Computed values

Q: What does LAK on r2SCAN geometries give for an O atom (bonded to 1 In and 3 Zn at 1.97 to 2.15 Å) in amorphous indium zinc oxide with an atomic In:Zn ratio of 1:5 (quenched, defect-free, sample ID 2) (remark: such values missed their lab check; a learned potential made the glass)?
A: The ¹⁷O QCC (C_Q) is 2.60 MHz.

Q: What does r2SCAN+rVV10 give for the reaction O-H* + Ir(MeCp)(chd) → O-Ir(chd)* + MeCpH (first ligand exchange; chd = 1,3-cyclohexadiene) on α-cristobalite SiO2(101) with 4.9 Q3 silanols (single Si-OH) per nm² (1.63 nm² surface cell) (remark: not checked against measurements)?
A: The E_ads before reaction (negative = bound) is -0.92 eV, the reaction energy with both reactants and products at infinite separation is 1.49 eV, the energy of reaction from isolated reactants to isolated products, at the best site identified is 1.15 eV, the reaction energy from separated reactants to adsorbed products, before desorption is -0.01 eV and the E_des of the gaseous product is 1.50 eV.

Task: estimate the rev-vdW-DF2 result for N(CH3)3 adsorbed on the Co(0001) surface.
Answer: ΔE_ZPE,ads 0.05 eV, Bader charge on the adsorbate (net) 0.04 e, work function change upon adsorption at one adsorbate per 0.85 nm² -1.26 eV and highest harmonic vibrational frequency of the adsorbate 2995 cm⁻¹

Q: What does HSE06 ΔSCF on r2SCAN+rVV10 geometries give for a surface Al atom (bonded to 3 N, and to N of the adsorbate; level with the adsorbate-free surface's top heavy atom) beside intact adsorbed NH3 on bare, unpassivated (10-10) AlN (at a coverage of 1.08/nm²) (remark: its lab check passed, but had no case like this)?
A: The Al 2p3/2 chemical shift referenced to the substrate's own Al 2p3/2 line is 0.44 eV.

Q: What does GGA-PBEsol give for the band of the antisymmetric C-H stretch of CH3 bonded to C (6 modes per cell) at the reacting site after the step Ge-H* + Hf(NEtMe)4 → Ge-Hf(NEtMe)3* + HNEtMe on Ge(100)-(2×1) with the dangling bond of each dimer atom saturated by H (cell area 1.3 nm²) (remark: not checked against measurements; the product may have lower forms; rough, from few k-points)?
A: The IR intensity per cell summed over both in-plane directions is 130 km/mol.

Task: estimate the harmonic transition-state theory on r2SCAN+rVV10//rev-vdW-DF2 result for the surface dissociation step SiHF* + * → SiH* + F* on Ni/Si-terminated NiSi(111) (remark: the same calculation in rev-vdW-DF2 missed its lab check on barriers; the surface itself rearranges).
Answer: log10(k_1/s⁻¹), forward step, T = 200 °C 9.6, log10(k_1/s⁻¹), forward step, T = 300 °C 10.1, log10(k_1/s⁻¹), forward step, T = 400 °C 10.4 and log10(k_rev/s⁻¹) at 300 °C, per site at unit coverages 0.4

Task: estimate the PBEsol ΔSCF on r2SCAN+rVV10 geometries result for a Cl atom (bonded to 3 Rh of the surface; one of 2 alike) of reacted InCl3 (split into ClIn (on Rh) and 2 × Cl (on Rh)) on clean Rh(111) surface (at a coverage of 1.01/nm²) (remark: its lab check passed, but had no case like this; other products may be lower).
Answer: binding energy E_b of the chlorine 2p3/2 level with respect to the Fermi energy after calibration to one experimental line 198.77 eV

Task: estimate the PBE0-D3(BJ) on r2SCAN+rVV10 geometries result for the reaction P-O + HCl → P-Cl + H-O of one molecule with one P-O bond in phosphosilicate glass with one P to eight Si (modelled as Si32P4O74) (at one 1.57 Å bond picked as typical, with the attacked P bonded to 4 O, and the leaving O to 1 P and 1 Si at an angle of 122° to the bond) (remark: the same calculation in r2SCAN+rVV10 missed its lab check on reaction energies; the glass is a bond-switching model; other bonds change too).
Answer: net reaction energy E_rxn (reference: molecule in vacuum and empty glass matrix, negative values favorable) 1.07 eV

Task: estimate the r²SCAN result for the F_O defect in amorphous InGaZnO4 with a low mass density of 4.75 g cm⁻³ (O site originally coordinated by Ga (1.82 Å) and two In (2.07 and 2.17 Å)) (remark: a learned potential made the glass; not checked against measurements; one site in one model).
Answer: O vacancy filling energy relative to ½F2 (q = 0 empty, q = +1 filled, E_F at the CBM, negative if exothermic) -4.28 eV and O vacancy filling energy relative to ½F2 (q = +2 empty, q = +1 filled, E_F at the CBM, negative if exothermic) -5.64 eV

Task: estimate the DFT-LDA result for t-phase Hf0.5Zr0.5O2 (P42/nmc) with 3.12% Zn (cation-site basis) and 1.56% compensating O vacancies (O-site basis) (polar-phase (001) in-plane lattice, ε_∥ = +2%, this phase in its lowest-energy epitaxial orientation, single quasirandom Zr16Hf15ZnO63 supercell) (remark: not checked against measurements; the tetragonal cell is distorted, and is tetragonal only on average).
Answer: shortest cell edge in the pseudocubic setting 4.978 Å, b_pc (a_pc ≤ b_pc ≤ c_pc) 5.095 Å and longest cell edge in the pseudocubic setting 5.294 Å

Q: What does rev-vdW-DF2 give for the band of the bend of SiH bonded to Ge and two Si (2 modes per cell) at the reacting site after the step SiH4(g) → SiH3* + H* (at two bonded surface atoms (bare Ge and bare Ge)) on Si(110) covered with hydrogen except at the reacting site (cell area 1.3 nm²) (remark: not checked against measurements; the product may have lower forms)?
A: The IR intensity per cell with the field normal to the surface is 1.6 km/mol.

Task: estimate the r²SCAN result for the polar Pca2₁ phase of ZrO2 with 6.25 cat.% Si ((111) film, -1% biaxial strain, Zr30Si2O64 SQS cell, homogeneous polarization switching via Pbcm with O crossing the cation planes) (remark: not checked against measurements).
Answer: ferroelectric switching energy barrier 162.2 meV per formula unit, reaction energy of polarization switching, E_final − E_initial, without dopant rearrangement -0.9 meV per formula unit and P_sp (half the switching charge along c) 81.2 μC cm⁻²

Q: What does transition-state theory on optB88-vdW//r2SCAN+rVV10 give for tetrakis(dimethylamido)hafnium adsorbed on a full inhibitor layer of butylphosphonic acid (bound by BuPO3H2 + OH* → PC4H10O3* + H2O; 5.4 per nm²), less one molecule per cell, on a-Al2O3 (7.2 OH/nm²) (1.11 nm² supercell) (remark: not checked against measurements; one patch of a glass that a learned potential made; the reference layer relaxed to a lower form; the slab has a lower form; with estimated vibrations)?
A: The Arrhenius activation energy for molecular desorption (250 °C) is 1.12 eV, the decadic logarithm of the molecular desorption rate constant in s⁻¹ at 150 °C is 5.8, the decadic logarithm of the molecular desorption rate constant in s⁻¹ at 250 °C is 8.3 and the decadic logarithm of the molecular desorption rate constant in s⁻¹ at 350 °C is 10.0.

Task: estimate the harmonic transition-state theory on RPBE//rev-vdW-DF2 result for MoF5(a) + AlH3(a) → AlH3F(a) + MoF4(a) on a Mo(110) surface (remark: a reactant or product has no intact minimum; further bonds break past the saddle).
Answer: common logarithm of the rate constant of the forward reaction in s⁻¹ per site, at 200 °C and unit coverages 1.7, common logarithm of the rate constant of the forward reaction in s⁻¹ per site, at 300 °C and unit coverages 3.7 and common logarithm of the rate constant of the forward reaction in s⁻¹ per site, at 400 °C and unit coverages 5.0

Q: What does ωB97X-D3(BJ) give for gaseous Ga(tBu)⁺ (doublet, cation of: (tert-butyl)gallium)?
A: The zero-point energy is 3.244 eV.

Q: What does RPBE on rescaled r2SCAN geometries give for an unsupported 0.21-nm-thick nanosheet with (0001) faces, made of Ru (P63/mmc, no. 194) (conduction along [1-100] at 300 K, thickness of 1 atomic plane) (remark: not checked against measurements)?
A: The ballistic conductance per unit width G/W is 8.83 G₀/nm, the area-specific ballistic conductance G_bal/A is 3.18 ×10¹⁵ S/m², the ballistic G/A as a fraction of the bulk value is 2.30, the electrical conductivity normalized to the bulk value for the same constant relaxation time is 2.71 and the majority-spin fraction of the ballistic conductance is 38 %.

Q: What does r2SCAN+rVV10 give for a top Hf atom (originally bonded to 6 F) carrying 1 CF3COO (the surface has 1 F fewer) on HfF4(100) (1.52 nm² surface cell)?
A: The atoms-in-molecules (AIM) Bader charge of Hf is 2.90 e, the combined Bader charge of the ligands is -0.66 e, the Δz of the Hf atom (positive outward) is -0.03 Å, the shortest Hf–surface bond length is 2.01 Å and the N_b(Hf–surface), remaining is 5.

Q: What does rev-vdW-DF2 give for atomic F adsorbed on Al/Rh-terminated RhAl(110)?
A: The ΔE_ZPE,ads is 0.04 eV, the Bader charge on the adsorbate (net) is -0.88 e, the work function change upon adsorption at one adsorbate per 1.01 nm² is 0.39 eV and the highest harmonic vibrational frequency of the adsorbate is 551 cm⁻¹.

Task: estimate the rev-vdW-DF2 result for Ta(NtBu)(NEt2)3 adsorbed on bare cubic TaN(100), distorted (coverage 0.43 per nm², intact) (remark: the same calculation in r2SCAN+rVV10 missed its lab check; the thin slab distorts; the surface is metastable, as it has a lower form).
Answer: ΔE_ads (negative means binding) -3.07 eV

Task: estimate the ωB97M(2) with measured sublimation enthalpies and rev-vdW-DF2's formation energy of the solid result for the reaction Ti(C6H6)2(g) + 1/2 [AlI3]2(g) + 3/2 H2(g) → TiAl(s) + 2 C6H6(g) + 3 HI(g) (remark: the same calculation in ωB97M-V missed its lab check).
Answer: reaction enthalpy ΔH at T = 298 K 2.57 eV

Task: estimate the r2SCAN+rVV10 result for the reaction Hf-N-H* + SiH2Cl2 → Hf-N-SiH2Cl* + HCl (next cycle's ligand exchange; following N-H* + HfCl4 → N-HfCl3* + HCl and then N-HfCl3* + NH3 → N-HfCl2(NH2)* + HCl and then N-HfCl2(NH2)* + NH3 → N-HfCl(NH2)2* + HCl and then N-HfCl(NH2)2* + NH3 → N-Hf(NH2)3* + HCl; the grafted Hf is bonded to one N and two NH2 of the surface) on (0001) surface of β-Si3N4 covered by 6.0 NH2 and 6.0 NH per nm² (1.50 nm² surface cell) (remark: not checked against measurements).
Answer: E_ads before reaction (negative = bound) -1.79 eV and energy of reaction from isolated reactants to isolated products, at the best site identified -0.39 eV

Task: estimate the r2SCAN+rVV10 result for wurtzite Al0.75Sc0.25N with Y on 8.33% of the cation sites ((0001) film at +3% biaxial strain, one quasi-random Al32Sc12Y4N48 cell, single domain) (remark: not checked against measurements).
Answer: elastic tensor component C11 267 GPa, elastic tensor component C12 127 GPa, elastic tensor component C13 125 GPa, elastic tensor component C33 168 GPa and elastic tensor component C44 116 GPa

Q: What does RPBE-D3//r2SCAN+rVV10 give for Ti(OiPr)4 adsorbed on bare monoclinic ZrO2(-111) (molecularly adsorbed at 0.56 per nm²) (remark: not checked against measurements; at best metastable, as a reacted form is lower in r2SCAN+rVV10)?
A: The ΔE_ads (negative means binding) is -2.89 eV.

Task: estimate the r2SCAN + a Boltzmann size-effect model result for C49 TiSi2 (Cmcm) ((001) top surface, current along [100], single crystal with fully diffuse surfaces) (remark: not checked against measurements; its bulk resistivity comes from a calculation that missed its lab check).
Answer: film resistivity ρ at t = 5 nm, T = 295 K 30.9 μΩ·cm, film resistivity ρ at t = 10 nm, T = 295 K 23.1 μΩ·cm and film resistivity ρ at t = 20 nm, T = 295 K 18.5 μΩ·cm

Q: What does CCSD(T)//ωB97X-D3(BJ) give for the electron-impact fragmentation of IrO2(OH)2 gas into the positive ion IrO2(OH)⁺ and the negative ion OH⁻ (remark: not checked against measurements; some of this molecule's thresholds have a large triples correction)?
A: The thermodynamic threshold (T = 0 K) is 10.03 eV.

Q: What does scalar-relativistic r2SCAN give for a pair of neutral Ni and Cu atoms in vacuum (lowest electronic state found, classical scattering, repulsive part of the potential, Ni projectile on a stationary Cu target, lab-frame energy) (remark: not checked against measurements)?
A: The S_n(E = 192 eV) is 321 eV Å², the S_n(E = 577 eV) is 607 eV Å², the S_n(E = 1924 eV) is 1060 eV Å² and the S_n(E = 5771 eV) is 1670 eV Å².

Task: estimate the HSE result for the La_Mg defect in MgO (defect charge of +1).
Answer: interatomic separation r(La-O) for the 6 O atoms closest to La 2.26 Å and stretching force constant between lanthanum and each of its 6 nearest oxygen atoms 8.4 eV/Å²

Task: estimate the B2GP-PLYP-D3(BJ)//ωB97X-D3(BJ) result for the gas-phase dissociative electron attachment e⁻ + RhCp(NH3) → Rh(NH3)⁻ + Cp (remark: not checked against measurements; spin-contaminated).
Answer: thermodynamic threshold (T = 0 K) 3.40 eV

Q: What does GGA-PBEsol give for pseudomorphic iron on silver (110) (remark: the same calculation in r2SCAN+rVV10 missed its lab check on wetting)?
A: The formation energy per atom of monolayer 1 relative to the unstrained bulk metal (negative = wetting) is 1.68 eV, the change in surface free energy from the first ML at 0 K, with the metal chemical potential set to the bulk metal is 2.32 J/m², the −E_ads per atom for the first monolayer, relative to free atoms (positive = bound) is 3.97 eV and the E_buried − E_overlayer per film atom, for the first monolayer under the top substrate layer is -0.28 eV.

Q: What does transition-state theory on r2SCAN+rVV10 with PBEsol's prefactor give for a single Al adatom at a type-A step edge (square microfacet) of Pt(111) (remark: this method missed its lab check on barriers; the slab's magnetism may be an artefact)?
A: The edge-diffusion jump rate per path along the base of the step at 25 °C is 0.31 s⁻¹, the edge-diffusion jump rate per path along the base of the step at 100 °C is 150 s⁻¹, the edge-diffusion jump rate per path along the base of the step at 250 °C is 180000 s⁻¹ and the edge-diffusion jump rate per path along the base of the step at 400 °C is 8.8e+06 s⁻¹.

Task: estimate the transition-state theory on rev-vdW-DF2 on r2SCAN+rVV10 geometries result for a single bromine atom on a suspended graphene membrane with one carbon atom missing (remark: not checked against measurements; the atom probably desorbs more easily than it passes; rough, by a factor of ten or more; no tunnelling).
Answer: base-10 logarithm of the through-sheet barrier-crossing rate in s⁻¹ (from the landing position, 25 °C) -81.8 and base-10 logarithm of the through-sheet barrier-crossing rate in s⁻¹ (from the landing position, 400 °C) -29.7

Task: estimate the HSE06 on r2SCAN geometries result for an O atom (bonded to 1 In and 2 Ga; 3.94 Å from the defect) at an O vacancy (charge 0; the missing O was bonded to 2 In and 2 Ga; nearest metals In at 2.1 Å, In at 2.1 Å, Ga at 2.1 Å, Ga at 2.4 Å and In at 3.5 Å) in amorphous indium gallium zinc oxide with an atomic ratio of In:Ga:Zn = 3:2:1 (remark: such values missed their lab check; a learned potential made the glass).
Answer: ¹⁷O QCC (C_Q) 3.08 MHz